DFT results

zircon-type ScVO4, Zr(Sc), optimal growth conditions for forming the defect | r²SCAN with HSE06 band edges (remark: further charges may be stable) | formation energy for EF in the middle of the band gap -1.05 eV
SnB5O7F3 [Cmc2_1], (010)-oriented surface, terminated by 2 F, with F beneath, from the bulk band edges | HSE06 hybrid DFT | IP 8.49 eV
geikielite (MgTiO3) [R-3], N on O's site, in the growth that favours it most | r²SCAN with HSE06 band edges | defect formation energy ΔHD,q (q = +3, EF = EV) -3.24 eV | defect formation energy ΔHD,q (q = +2, EF = EV) -1.02 eV | defect formation energy ΔHD,q (q = 0, EF = EV) 2.66 eV | defect formation energy ΔHD,q (q = -1, EF = EV) 4.95 eV
Nd2NCl3 [Pbcn], (010)-oriented surface, terminated by 0.5 Cl (out of NCl), with Nd, Cl, NCl0.5 (out of NCl) and Cl beneath | r2SCAN meta-GGA (remark: 4f levels left out) | calculated E_gap at the surface 3.50 eV
w-AlN, Sc(Al)-Va(Al) pair | HSE06 hybrid DFT (remark: Sc_Al–v_Al can rearrange into a lower defect; another spin is within 0.1 eV) | total magnetic moment in charge state +1 2 μ_B | total magnetic moment in charge state 0 3 μ_B
V2O5 [C2/m], Li(i), Δμ from equilibrium with the host's decomposition products | r²SCAN+rVV10 with HSE06 band edges (remark: further charges may be stable) | defect formation energy ΔHD,q (q = +1, EF = EV) -1.89 eV | defect formation energy ΔHD,q (q = 0, EF = EV) 0.78 eV
Y8SiAs4S3 [R-3m], (0001)-oriented surface, terminated by half a plane of Y, with SiS3 beneath | r2SCAN meta-GGA | electron work function 2.62 eV
Er2Si2O7 [C2/m], (110)-oriented surface, terminated by 2 O, with Er beneath, from the bulk band edges | r2SCAN meta-GGA (remark: 4f levels left out) | electron affinity (EA) 1.86 eV